Simulation summary

CsRbS (cesium rubidium sulfide) [F-43m] was studied in DFT (r2SCAN), where its crystal density equals 3.27 g/cm3, its ΔE vs. competing phases equals 23 meV/atom and its cohesive energy equals 2.67 eV per atom.
Within DFT (r2SCAN), Sc2Zr2OsPt3 intermetallic [Pn-3m] is found to have a spectral bandwidth of optical hyperbolicity of 0.00 eV, a metric chroma (C*) of 7, a CIE L* of 73, a colour coordinate a* of 1, a b* of 7 and a lowest principal plasma energy of 5.18 eV.
NaMgF3 (sodium magnesium fluoride) [R3c] was studied in DFT (r2SCAN), where its ion-clamped dielectric constant (r²SCAN) equals 1.89.
Within DFT-PBEsol, Ni2Ga2Ge [P-3m1] is found to have a 300 K nanowire resistivity for a square cross section 8 nm on a side of 23.8 μΩ cm.
Within DFT (r2SCAN), LuBF6 [Pbca] is found to have a crystal density of 4.66 g/cm3, a ΔE vs. competing phases of -7 meV/atom and a cohesive energy of 5.70 eV per atom.
ordered Cs0.5Na0.5P [P2_12_12_1] was studied in r2SCAN+rVV10, where its volume per atom equals 28.6 Å3/atom.
ZrSF [Pmmn] was studied in r2SCAN+rVV10, where its theoretical electronic band gap equals 0.00 eV.
IrSb [P63/mmc] (compare: mixture) was studied in RPBE against the same mixture, where its RPBE energy relative to the mixture of competing phases equals 98 meV/atom.
CsClF4 [Cmmm] was studied in hybrid DFT (HSE06), where its heat of formation equals -1.39 eV per atom.
Within r2SCAN, of the electrons alone, at long wavelengths, Na2CdSe2 (sodium cadmium selenide) [P3m1] is found to have an optical anisotropy Δn of 0.004 and a refractive index n of 2.308.
Within DFT (r2SCAN), CaAlAcO4 [I4mm] is found to have a magnetic moment of 0.00 μB/atom.
Ta2ZnC (tantalum zinc carbide) [P6_3/mmc] was studied in phonons alone in r2SCAN, at 300 K, where its electron λ_mfp (300 K, r2SCAN) equals 9.0 nm.
AgCuZrSe3 (silver copper zirconium selenide) [Pmma] was studied in DFT (r2SCAN), where its magnetic moment equals 0.00 μB/atom.
RbKCu2H4 (rubidium potassium copper hydride) [P2/c] was studied in DFT (r2SCAN), where its crystal density equals 3.20 g/cm3, its ΔE vs. competing phases equals 2 meV/atom and its cohesive energy equals 2.54 eV per atom.
ThNI [P4/nmm] was studied in r2SCAN+rVV10, where its electron density-of-states effective mass equals 1.06 m_e, its lightest principal electron mass equals 0.56 m_e, its maximum directional electron effective mass equals 6.14 m_e, its splitting between the lowest and next conduction bands at the conduction band minimum equals 0.64 eV, its hole density-of-states effective mass equals 5.04 m_e and its smallest principal effective mass of holes equals 0.89 m_e.
Within DFT (r2SCAN), HfBeB (hafnium beryllium boride) [Pmmm] is found to have a D(E_F) of 0.37 per eV per atom.